Calculated properties

compound	theory	remark	result
titanium ditelluride/single-layer molybdenum diselenide junction	r2SCAN+rVV10 with HSE06 band edges	this method failed a lab check: a barrier's change between two contacts, against spectra	electron barrier 1.142 eV; hole barrier 0.663 eV
Fm-3m TaC(100) on P2/c ScTaO4(010)	r2SCAN+rVV10 with HSE06 band edges	this method failed a lab check: a barrier's change between two metals on one substrate	electron barrier 0.82 eV; hole barrier 4.97 eV
Pd2B on AlSb(001)	r2SCAN with HSE06 band edges	this method failed its lab check	electron barrier 0.96 eV; hole barrier 0.61 eV
nickel(111)–indium oxide (110) (bixbyite type) interface	r2SCAN+rVV10 with HSE06 band edges	-	electron barrier -0.13 eV